{"compound": "bare Ru(0001)", "system": "Cl atom (in Cl3W; bonded to W, and to Ru of the surface; one of 2 alike) of reacted WCl5 (split into Cl3W (on Ru) and 2 × Cl (on Ru)), coverage 0.99 per nm²", "method": "r²SCAN ΔSCF on r²SCAN+rVV10 geometries", "remark": "its lab check passed, but had no case like this; other products may be lower", "Cl 2p3/2 binding energy (referenced to the Fermi level, calibrated to one measured line) [eV]": 198.62}
{"compound": "the gas-phase addition MoO2I2 + HCHO → Mo(HCOO)(OH)I2", "method": "transition-state theory with Eckart tunneling on ωB97M-V//ωB97X-D3(BJ)", "remark": "not checked against measurements; needs a change of spin, so may be far slower; may be far slower at low pressure; a path in another spin may be far faster", "decadic logarithm of the infinite-pressure rate coefficient in cm³ s⁻¹ molecule⁻¹ for the singlet route at 100 °C": -45.0, "decadic logarithm of the infinite-pressure rate coefficient in cm³ s⁻¹ molecule⁻¹ for the singlet route at 200 °C": -39.2, "decadic logarithm of the infinite-pressure rate coefficient in cm³ s⁻¹ molecule⁻¹ for the singlet route at 300 °C": -35.2, "decadic logarithm of the infinite-pressure rate coefficient in cm³ s⁻¹ molecule⁻¹ for the singlet route at 400 °C": -32.3}
{"compound": "wurtzite-type ZnO with beryllium substituted on 25% of the cation sites", "system": "zero pressure, one Zn36Be12O48 SQS", "method": "r²SCAN+rVV10", "remark": "not checked against measurements", "open-circuit longitudinal sound velocity along the c axis [km/s]": 7.01}
{"compound": "the second transition state in the aqueous cleavage of the Si-Si bond of Si(OH)2F-SiH3 (a cluster model of silicon) by OH⁻", "system": "3 further explicit waters, etchant at 1 mol/L, associative path; at this point: Si-Si breaks", "method": "ωB97M-V/SMD//B3LYP-D4", "WBI of the Si–Si bond to the leaving group": 0.30, "intrinsic atomic orbital partial charge on the central silicon atom [e]": 1.87, "IAO-derived partial atomic charge on the Si being displaced [e]": -0.22}
{"compound": "gas-phase reaction Co(mmp)2 → Co(mmp) + mmp", "system": "mmp: 1-methoxy-2-methyl-2-propoxo", "method": "PBE0-D3(BJ)", "remark": "a ground state's spin is unsure", "shortest Co-O distance to the leaving ligand in the reactant [Å]": 1.847, "longest Co-O bond length to the leaving ligand in the reactant [Å]": 2.119, "summed Wiberg-Mayer bond order to the departing ligand": 0.65, "atoms-in-molecules (AIM) charge on the leaving ligand in the reactant [e]": -0.66, "electronic bond dissociation energy without fragment relaxation [kJ/mol]": 473}
{"compound": "scission of surface-bound CHOH into surface-bound CH and OH on Rh(211)", "method": "r²SCAN+rVV10//rev-vdW-DF2", "remark": "not checked against measurements; the slab's lower magnetic state isn't used", "reaction energy for separately adsorbed reactants and products [eV]": -1.01}
{"compound": "Si(111):Cl (one Cl atop each top-layer Si atom) at an added Cl coverage of 1.7 per nm²", "system": "reaction Cl(g) → Cl(surface), 1.15 nm^2 surface supercell", "method": "RPBE//r²SCAN+rVV10", "remark": "r2SCAN+rVV10 missed its lab check on metals; a rebuilt layer, which a real surface needn't reach", "avg. reaction energy, zero to current coverage [eV]": -1.17}
{"compound": "Pca2_1 Hf0.5Zr0.5O2 (111) slab in vacuum (5 cation layers)", "system": "+1.5% in-plane biaxial strain, no adsorbates, polar axis along [001], Hf and Zr on alternating planes", "method": "r²SCAN+rVV10", "remark": "not checked against measurements", "interplanar spacing of cation planes 1 and 2, indexed from the surface the polarization points toward [Å]": 2.867, "interplanar spacing of cation planes 2 and 3, indexed from the surface the polarization points toward [Å]": 2.922, "interplanar spacing of cation planes 3 and 4, indexed from the surface the polarization points toward [Å]": 2.909, "interplanar spacing of cation planes 4 and 5, indexed from the surface the polarization points toward [Å]": 2.896}
{"compound": "zinc-blende GeSi", "space_group": "F-43m", "system": "Mg on Ge's site, ordered model, charge -2, no free-carrier scattering", "method": "PBEsol (partly with r²SCAN force constants) + T-matrix and Boltzmann transport", "remark": "the same calculation in r2SCAN missed its lab check on dopants that give free carriers; the change in the bonds probably reaches beyond the atoms calculated; the real, disordered material conducts heat much less well", "phonon thermal conductivity at 300 K and a defect density of 1 × 10¹⁷ cm⁻³ [W/(m K)]": 108, "κL at 300 K with 1 × 10¹⁸ defects/cm³ [W/(m K)]": 105, "phononic thermal conductivity at 300 K with 1 × 10¹⁹ defects per cubic centimetre [W/(m K)]": 84.7, "lattice thermal conductivity κL (300 K, 1e20 defects/cm³) [W/(m K)]": 44.4, "300 K lattice thermal conductivity at a defect density of 1E21 cm-3 [W/(m K)]": 16.4}
{"compound": "2H-WS2 (space group P63/mmc) with Ta replacing 4.17% of the W atoms (7.7×10²⁰ cm⁻³)", "system": "bulk layered structure, periodically repeated neutral impurities, r2SCAN+rVV10 lattice of the pure host, spin-orbit coupling not included", "method": "HSE06 on r²SCAN+rVV10 geometries", "remark": "not checked against measurements", "hole–dopant scattering potential (rms matrix element × cell volume) for states 0.66 Å⁻¹ apart and 0.67 eV from the band edge [eV Å³]": 96}
{"compound": "4H-SiC", "system": "interstitial Mo (Mo_i), 4H structure, net charge 0", "method": "DFT (r2SCAN)", "avg. Bader charge (3 Si sites, 2.2 Å from defect center) [e]": 2.61, "avg. Bader charge (3 C sites, 2.2 Å from defect center) [e]": -2.69, "avg. Bader charge (3 C sites, 2.3 Å from defect center) [e]": -2.56, "avg. Bader charge (3 Si sites, 2.5 Å from defect center) [e]": 2.64, "avg. Bader charge (3 Si sites, 3.7 Å from defect center) [e]": 2.73, "Bader effective charge of an individual Si atom at a distance of 4.0 Å from the defect center [e]": 2.78}
{"compound": "interstitial O in a Ti3AlC(001)/a-HfO2/Ti3AlC(001) stack", "system": "site 9.1 Å from the electrode's outer plane (interface 1, in a-HfO2), 7.2×10¹³ /cm²", "method": "DFT (r2SCAN)", "remark": "one site in one model; the oxide holds a little charge at the Fermi level", "charge state at the electrode Fermi level [e]": -2}
{"compound": "gas-phase electron-impact dissociative ionization CF2Cl + e⁻ → F⁺ + CFCl + 2e⁻", "method": "r²SCAN-D4//ωB97X-D3(BJ)", "remark": "not checked against measurements", "thermochemical threshold at 0 K [eV]": 21.77}
{"compound": "O_i near the a-HfO2/a-In3GaZn2O8 interface", "system": "1.8 Å into the amorphous In3GaZn2O8 from interface 1, bonded to 1 Hf + 1 O at charge +2, bonded to 1 Hf + 2 Zn at charge -2", "method": "DFT (r2SCAN)", "remark": "one site in one model; a metastable level in HSE06; the glass itself may hold the carrier; its depth differs with its charge; the same calculation in HSE06 missed its lab check", "0/-1 trap level above the valence band edge of amorphous In3GaZn2O8 [eV]": 0.81, "-1/-2 trap level above the valence band edge of amorphous In3GaZn2O8 [eV]": 0.48}
{"compound": "isolated neutral H–Ca atom pair", "system": "collision: head-on, energy: CM frame, electronic state: lowest found", "method": "scalar-relativistic CCSD(T)", "remark": "not checked against measurements", "closest-approach distance at 1000 eV [Å]": 0.1343, "closest-approach distance at 3000 eV [Å]": 0.0637}
{"compound": "Hf(NEtMe)4 adsorbed on α-quartz SiO2(0001) with 9.7 geminal silanols per nm²", "system": "molecular adsorption, coverage 0.70 nm⁻²", "method": "RPBE-D3//r²SCAN+rVV10", "remark": "the same calculation in r2SCAN+rVV10 missed its lab check; at best metastable, as a reacted form is lower in r2SCAN+rVV10", "binding energy to the surface (negative if bound) [eV]": -0.72}
{"compound": "bare molybdenum(110)", "system": "MoO2Cl2 adsorbed on a full inhibitor layer of C6H6 (bound by C6H6 → C6H5* + ½ H2; 2.6 per nm²), less one molecule per cell,, simulation cell cross-section 1.54 nm²", "method": "transition-state theory on r²SCAN+rVV10", "remark": "not checked against measurements; with estimated vibrations", "Ea(molecular desorption, 400 °C) in the Arrhenius rate law [eV]": 5.50, "log10 of the pre-exponential factor for molecular desorption in s⁻¹ at 400 °C": 18.2, "log10[k_des,mol (s⁻¹)] at 250 °C": -34.8, "log10[k_des,mol (s⁻¹)] at 400 °C": -23.0, "log10[k_des,mol (s⁻¹)] at 550 °C": -15.5}
{"compound": "Mg in place of one Al atom 2.1 Å below the Al/Ni-terminated NiAl(110) surface", "method": "BEEF-vdW on rescaled rev-vdW-DF2 geometries", "remark": "the same calculation in rev-vdW-DF2 missed its lab check on pure metals", "Mg-for-Al substitution energy vs. solid magnesium and aluminum [eV]": 0.97, "E_segr from a like site at 4.2 Å depth to this site (negative if exothermic) [eV]": 0.10}
{"compound": "clean (-111) surface of monoclinic ZrO2", "system": "ordered monolayer of the amine C4H11N (R-NH2 → RNH2*, R = butyl)", "method": "optB88-vdW on rev-vdW-DF2 geometries", "remark": "not checked against measurements; a small difference, which magnifies errors", "energy change per molecule added on taking the packing density from 2.25 to 4.51 per nm² (negative if energy is released) [eV]": -1.2}
{"compound": "loss of one H atom from adsorbed AlH2Cl to the Al/Rh-terminated RhAl(110) surface, leaving AlHCl* and H*", "method": "harmonic transition-state theory on optB88-vdW//rev-vdW-DF2", "remark": "the same calculation in rev-vdW-DF2 missed its lab check on barriers; an earlier saddle may be higher", "log10 of the forward rate coefficient in s⁻¹ at 200 °C": 12.9, "log10 of the forward rate coefficient in s⁻¹ at 300 °C": 12.9, "log10 of the forward rate coefficient in s⁻¹ at 400 °C": 12.9, "log10 of the fraction of gas-phase collisions with the surface that lead to reaction at 300 °C": 0.0}
{"compound": "amorphous phase of In-Ga-Zn-O with 10:1:1 cation stoichiometry", "system": "Zn atom (neighbours O at 1.95, 2.01 and 2.03 Å; H at 1.61 Å; nearest metal Ga at 2.91 Å; 1.61 Å from the defect) at an O vacancy holding two H (charge 0; as two H on metals; the missing O was bonded to 2 In, 1 Ga and 1 Zn; nearest metals Ga at 2.2 Å, Zn at 2.2 Å, In at 2.2 Å, In at 2.3 Å and In at 3.6 Å)", "method": "LAK ΔSCF on r²SCAN geometries", "remark": "not checked against measurements; a learned potential made the glass", "ΔEB(Zn 2p) with respect to the pristine-film Zn average [eV]": 0.22}
{"compound": "low-density amorphous structure of InGaZnO4 at 5.53 grams per cubic centimetre", "system": "Zn atom (neighbours O at 1.93, 1.93, 2.15 and 2.27 Å; H at 1.80 Å; nearest metal Zn at 2.96 Å; 1.8 Å from the defect) at interstitial H (charge 0; as H on metal; nearest metals Zn at 1.8 Å, Zn at 1.8 Å, Zn at 2.5 Å, Zn at 2.6 Å and Ga at 2.8 Å)", "method": "LAK on r²SCAN geometries", "remark": "a learned potential made the glass; the structure isn't a minimum in HSE06; this form is never the stable one in HSE06", "site-projected s spin magnetisation (PAW sphere) [electrons]": -0.005, "p component of the local spin magnetization in the PAW sphere [electrons]": 0.017, "on-site d spin population (PAW sphere) [electrons]": 0.046}
{"compound": "rock salt Al0.75Sc0.25N with P on 8.33% of the anion sites", "system": "zero pressure, one Al36Sc12P4N44 SQS", "method": "DFT (r2SCAN)", "remark": "not checked against measurements", "a lattice parameter [Å]": 4.305}
{"compound": "Ga2O3 in the amorphous phase", "system": "Ga atom (bonded to 5 O; to 4 O without the defect; 3.42 Å from the defect) at an O vacancy holding one H (charge +1; as H on metal; the missing O was bonded to 3 Ga; nearest metals Ga at 1.8 Å, Ga at 2.0 Å, Ga at 2.3 Å, Ga at 3.1 Å and Ga at 3.2 Å)", "method": "HSE06 on r²SCAN geometries", "remark": "such values missed their lab check; a learned potential made the glass; the sign means little, as η is near 1", "quadrupole interaction constant C_Q of the ⁷¹Ga nucleus [MHz]": -11.9}